Calculations on RuO2 [P42/mnm] with DFT (r2SCAN) yield a net magnetic moment μ of 0.00 Bohr magnetons per atom.
With DFT (r2SCAN), we obtain for Co5Ti7N6 [P4/mmm] an incompressibility of 244 GPa.
Calculations on Ba₄Mn₂Hf₂O₁₁ [P4₂/mmc] with hybrid DFT (HSE06) yield a calculated smallest direct band-gap energy Eg,dir of 2.09 eV.
Calculations on Ni₅Si [Cmmm] with DFT (r2SCAN) yield a V/N of 10.4 Å³ per atom.
Calculations on ZnGa₂SiO₆ [P2₁/c] with DFT (r2SCAN) yield a V/N of 10.2 Å³ per atom.
With r²SCAN+U+rVV10, we obtain for InVI₃ [R3c] a volumetric mass density of 5.17 g cm⁻³ and a formation energy with respect to competing phases of 112 meV per atom.
With DFT (r2SCAN), we obtain for Cs₂PtH₆ [Fm-3m] an E_form of -0.48 eV/atom.
Calculations on Tl2Ge2S5 [C2/c] with hybrid DFT (HSE06) yield a calculated smallest direct band-gap energy Eg,dir of 3.00 eV.
With DFT (r2SCAN), we obtain for Fe₂ZnAl₃ [I4₁22] a net magnetic moment μ of 0.00 Bohr magnetons per atom.
Calculations on Sb₂B₉N₉HBr₃ [C2] with r²SCAN+rVV10 yield a net magnetic moment μ of 0.00 Bohr magnetons per atom.
Calculations on RbTlFeCrVO₅(PO₄) [C2/m] with DFT (r2SCAN) yield an incompressibility of 42 GPa.
With r²SCAN+rVV10, we obtain for BiCu(CO3)2 [P-1] a net magnetic moment μ of 0.00 Bohr magnetons per atom.